Al2 Sc2 Zn15 (R-3m, no. 166) by r²SCAN => plasma frequency 4.08 eV, rms electron group velocity at EF 6.85 ×10⁵ m/s, resistivity–mean free path product (ρλ) 21.4 ×10⁻¹⁶ Ω m², minimum unscreened plasma frequency 3.84 eV, maximum plasma energy ħω_p 4.52 eV, resistivity–mean free path product along the best axis 18.4 ×10⁻¹⁶ Ω m²
Sm3AlC (Pm-3m) by r²SCAN => plasma frequency 1.28 eV, rms electron group velocity at EF 2.56 ×10⁵ m/s, resistivity–mean free path product (ρλ) 81.3 ×10⁻¹⁶ Ω m²
As2 Au4 Sr3 (C2/m, no. 12) by r²SCAN+rVV10 => interband contribution to ε2 at 3 eV 10, interband contribution to ε2 at 5 eV 6.8
Ag1 Au1 Sr2 (P2_1/m, no. 11) by r²SCAN => EFG tensor eigenvalue Vzz for Ag 5.66 ×10²¹ V/m², silver electric field gradient (EFG) asymmetry parameter 0.76
Li8 O11 Rh4 (P1, no. 1) by r²SCAN => net magnetic moment μ 0.17 μB per atom
Ca1 S1 Sb2 Sr3 (Immm, no. 71) by r²SCAN+rVV10 => mean Bader effective charge QB of Sr 1.43 e, mean Bader effective charge QB of Ca 1.42 e, mean Bader effective charge QB of Sb -2.08 e, mean Bader effective charge QB of S -1.56 e
BaPdIn2Si (I4mm) by r²SCAN => Ba 5d partial density of states at the Fermi level per eV per Ba atom 0.41, Pd 4d partial density of states at the Fermi level per eV per Pd atom 0.21, In 5s partial density of states at the Fermi level per eV per In atom 0.11, In 5p partial density of states at the Fermi level per eV per In atom 0.34, Si 3p partial density of states at the Fermi level per eV per Si atom 0.44
A15 Mo3Ge (Pm-3n) by r²SCAN => colour parameter L* 81, CIELAB a* (+ red, − green) -1, b* value -2, CIELAB chroma C* 2